First-principles data

Crystal, Space group, Case, Functional, Remark, Substitution energy [eV]
cubic Laves phase lanthanum dialuminide, Fd-3m, "Cd(Al) center, 1-in-32 replacement", PET-OMat-S (machine-learned potential), -, 0.3
InGaPAs, Pmm2, "S(P) center (next to 2 Ga and 2 In), 1-in-8 replacement", PBEsol, doubtful, 0.1
Ba₂LaRuO₆, R-3, "Y(La) center, 1-in-4 replacement", HSE06, not the ground state; doubtful: it includes the strain energy of another functional's geometry, -0.8
cinnabar-type mercury selenide, -, "Mo(Hg) center, 1-in-12 replacement", r2SCAN, doubtful: it includes the strain energy of another functional's geometry, 1.3
Pt₅Al₃, Pbam, "As(Al) center (next to 2 Al and 10 Pt), 1-in-12 replacement", MACE-MPA-0 (machine-learned potential), -, 2.5
PdSe2, Pa-3, "Re substituting for Pd, 1 in 8", PET-OMat-S (machine-learned potential), -, 0.5
T′-phase lanthanum cuprate, -, "Se(Cu) center, 1-in-5 replacement", PBEsol, -, 0.3
thortveitite-type scandium pyrogermanate, -, "germanium-site vanadium, 1-in-6 replacement", r2SCAN, -, -2.1
SrHg₂In₂, I4/mmm, "Sn(In) center, 1-in-10 replacement", SOGGA11, doubtful: it includes the strain energy of another functional's geometry, -0.1
α-GeSe, Pnma, "Br substituting for Se, 1 in 16", HSE06, doubtful: it includes the strain energy of another functional's geometry, 0.9
Hf₅TiN₆, R32, "Na(Hf) center (site 1 of 2), 1-in-20 replacement", PBEsol, -, 3.1
FrNa₂SbS₄, I-42m, "Si(Sb) center, 1-in-4 replacement", HSE06, doubtful: it includes the strain energy of another functional's geometry, -0.2
Cr3Si-type Ti₃Pt, -, "Au(Pt) center, 1-in-8 replacement", PET-OMat-S (machine-learned potential), -, 1.2
Bi₂Se₃O₁₀, C2/c, "Au(Se) center (4-fold site), 1-in-6 replacement", MACE-MPA-0+D3(BJ) (machine-learned potential), -, 5.3
Nb₄NiAs, P4/mcc, "Zr(Nb) center, 1-in-16 replacement", HSE06, -, -0.3
NiCu2Sn4, R-3m, "Fe substituting for Cu, 1 in 8", r2SCAN, -, 0.3
Ba₂Ga₃Si, Fmmm, "Al(Si) center, 1-in-4 replacement", r2SCAN+SOC, doubtful: it includes the strain energy of another functional's geometry, 0.5
V₂Pt₂SSe₇, Pm, "Te(Se) center (site 2 of 7), 1-in-14 replacement", r2SCAN, doubtful: it includes the strain energy of another functional's geometry, 0.5
Zr₂GaSb₃, P-4m2, "Sn(Ga) center, 1-in-4 replacement", r2SCAN, -, 0.4
CaTlTeI, -, "S(I) center in a sheet, 1-in-9 replacement", r2SCAN, -, 1.8
Cu₂HfSe₃, P-1, "I(Se) center (next to 3 Cu and 3 Hf), 1-in-12 replacement", r2SCAN, -, 1.8
Fe₂P₂O₇ (ferrous pyrophosphate), C2/m, "Ge(P) center, 1-in-6 replacement", r2SCAN+rVV10, doubtful: the reference from which the result counts may be unsound, 0.6
NbAs₂ (niobium diarsenide), C2/m, "Zr(Nb) center, 1-in-16 replacement", PET-OMat-S (machine-learned potential), -, -0.6
hexagonal Mn₃Sn, -, "In(Sn) center, 1-in-6 replacement", PBEsol, -, 0.7